Crystal, Space group, Case, Functional, Remark, Result
CoSi2, Fm-3m, Ni on Co's site, RPBE, not checked against measurements, "formation energy relative to the most stable Ni site in the extreme Co-rich limit, where a native defect has zero formation energy 0.00 eV; formation energy relative to the most stable Ni site in the extreme Si-rich limit, where a native defect has zero formation energy 0.00 eV; formation energy relative to the most stable Ni site, at the midpoint of the chemical potential range 0.00 eV"
Al3Zr, I4/mmm, "Ni on Al's site, the 4e Al site, D023 structure", DFT (PBEsol), not checked against measurements, "formation energy relative to the most stable Ni site in the extreme Al-rich limit, where a native defect has zero formation energy 1.19 eV; formation energy relative to the most stable Ni site in the extreme Zr-rich limit, where a native defect has zero formation energy 0.42 eV; formation energy relative to the most stable Ni site, at the midpoint of the chemical potential range 0.42 eV"
ZrSi2, Cmcm, off-center Ni on the Zr site, r2SCAN meta-GGA, not checked against measurements, "formation energy relative to the most stable Ni site in the extreme Zr-rich limit, where a native defect has zero formation energy 3.36 eV; formation energy relative to the most stable Ni site in the extreme Si-rich limit, where a native defect has zero formation energy 0.00 eV; formation energy relative to the most stable Ni site, at the midpoint of the chemical potential range 1.01 eV"
Ru2Al3, I4/mmm, "Ni on Al's site, the 2a Al site", r2SCAN meta-GGA, not checked against measurements, "formation energy relative to the most stable Ni site in the extreme Ru-rich limit, where a native defect has zero formation energy 0.30 eV; formation energy relative to the most stable Ni site in the extreme Al-rich limit, where a native defect has zero formation energy 3.09 eV; formation energy relative to the most stable Ni site, at the midpoint of the chemical potential range 1.32 eV"
TaSi2, P6222, Ni(Ta) center, DFT (PBEsol), not checked against measurements, "formation energy relative to the most stable Ni site in the extreme Ta-rich limit, where a native defect has zero formation energy 3.76 eV; formation energy relative to the most stable Ni site in the extreme Si-rich limit, where a native defect has zero formation energy 0.00 eV; formation energy relative to the most stable Ni site, at the midpoint of the chemical potential range 0.65 eV"
CuAl2, I4/mcm, Ni(Cu) center, RPBE, not checked against measurements, "formation energy relative to the most stable Ni site in the extreme Cu-rich limit, where a native defect has zero formation energy 0.00 eV; formation energy relative to the most stable Ni site in the extreme Al-rich limit, where a native defect has zero formation energy 0.00 eV; formation energy relative to the most stable Ni site, at the midpoint of the chemical potential range 0.00 eV"
Al3Sc, Pm-3m, Ni on Al's site, DFT (PBEsol), not checked against measurements, "formation energy relative to the most stable Ni site in the extreme Al-rich limit, where a native defect has zero formation energy 0.38 eV; formation energy relative to the most stable Ni site in the extreme Sc-rich limit, where a native defect has zero formation energy 0.00 eV; formation energy relative to the most stable Ni site, at the midpoint of the chemical potential range 0.00 eV"
TiSi, Pnma, Ni(Si) center, DFT (PBEsol), not checked against measurements, "formation energy relative to the most stable Ni site in the extreme Ti-rich limit, where a native defect has zero formation energy 0.00 eV; formation energy relative to the most stable Ni site in the extreme Si-rich limit, where a native defect has zero formation energy 2.46 eV; formation energy relative to the most stable Ni site, at the midpoint of the chemical potential range 0.00 eV"
CuAl, C2/m, "Ni(Cu) center, Cu 4i site having Al as its 1NN at 2.38 Å, cell setting with β = 125°", RPBE, not checked against measurements, "formation energy relative to the most stable Ni site in the extreme Cu-rich limit, where a native defect has zero formation energy 0.00 eV; formation energy relative to the most stable Ni site in the extreme Al-rich limit, where a native defect has zero formation energy 0.00 eV; formation energy relative to the most stable Ni site, at the midpoint of the chemical potential range 0.00 eV"
RuAl, Pm-3m, Ni on Al's site, RPBE, not checked against measurements, "formation energy relative to the most stable Ni site in the extreme Ru-rich limit, where a native defect has zero formation energy 0.07 eV; formation energy relative to the most stable Ni site in the extreme Al-rich limit, where a native defect has zero formation energy 2.15 eV; formation energy relative to the most stable Ni site, at the midpoint of the chemical potential range 1.11 eV"
Al3Ti, I4/mmm, "Ni on Ti's site, D022 structure", DFT (PBEsol), not checked against measurements, "formation energy relative to the most stable Ni site in the extreme Al-rich limit, where a native defect has zero formation energy 0.00 eV; formation energy relative to the most stable Ni site in the extreme Ti-rich limit, where a native defect has zero formation energy 1.08 eV; formation energy relative to the most stable Ni site, at the midpoint of the chemical potential range 0.00 eV"
RuSi, Pm-3m, Ni(Ru) center, r2SCAN meta-GGA, not checked against measurements, "formation energy relative to the most stable Ni site in the extreme Ru-rich limit, where a native defect has zero formation energy 0.00 eV; formation energy relative to the most stable Ni site in the extreme Si-rich limit, where a native defect has zero formation energy 0.00 eV; formation energy relative to the most stable Ni site, at the midpoint of the chemical potential range 0.00 eV"